DFT results

* cadmium carbodiimide in R$\bar{3}$m, (11$\bar{2}$0) slab, t$_{film}$ = 15.9 Å: PET-OMAD-S (machine-learned potential) surface formation energy 0.46 J m⁻²
* Al4 Cu2 Ir2 Ru1 in I$\bar{4}$m2, (100) slab, t$_{film}$ = 6.1 Å: SevenNet-0 (machine-learned potential) surface formation energy 0.53 J m⁻²
* L21 MnFe$_2$Ge, (110) slab, t$_{film}$ = 6.0 Å: DFT (PBEsol) (remark: doubtful) vacuum work function 4.74 eV
* Hf1 Ir4 Sb4 Zr3 in P$\bar{4}$2m: DFT (PBEsol) elastic modulus C$_{33}$ 236.0 GPa, elastic modulus C$_{44}$ 59.99 GPa, frequency of the highest optical mode at Γ in the computed cell 231.1 cm-1, E$_{mix}$ (ref. HfIrSb and ZrIrSb, both P$\bar{4}$2m) -13.47 meV/atom, Hill-averaged Poisson ratio 0.316, polycrystalline longitudinal sound velocity 4.609 km s⁻¹
* tungsten dioxydifluoride, 2D sheet: DFT (PBEsol) unit-cell parameter a 3.799 Å, mean nearest-neighbour distance 1.924 Å, vertical distance between the top and bottom atoms 3.533 Å, mean separation ⟨d⟩ between tungsten and its 2 closest neighbors 1.766 Å
* Mo6 Ta1 W5 in Immm, neutral W$_{Mo}$ (next to 2 Ta and 6 W), supercell of 24 atoms: rMS-RPBEl density of states N(E) averaged over approximately E$_F$ ± 0.4 eV 0.472 states/eV per atom
* Au2 Ge2 Sc1 Y1 in P3m1, (11$\bar{2}$0) slab, t$_{film}$ = 6.5 Å: PET-MAD-S 1.6 (machine-learned potential) surface formation energy 1.37 J m⁻²
* CrPt4Ni3 in C2/m, Li substituting for Ni (next to 4 Ni and 8 Pt), 1 in 12: DFT (PBEsol) (remark: doubtful: it relaxed to a cell whose proportions differ from the given one's by over 8%) density of states N(E) averaged over approximately E$_F$ ± 0.4 eV 1.330 states/eV per atom, spin polarization P close to the Fermi level 8.46 %, total spin magnetic moment of the cell 13.5 μB, largest single-site spin moment (m$_{max}$) 2.163 μB